AuCs2Br (Cmcm, #63) by PBEsol → mean electron mass 0.71 electron masses
ZnBa3O4 (R-3c, #167) by PBEsol → mean electron mass 0.97 electron masses
NbAlCaSrO6 (F-43m, #216) by r2SCAN+D3(BJ)-ATM → mean electron mass 0.90 electron masses
ScCd3AlO6 (R3m) by GAM → mean electron mass 0.30 electron masses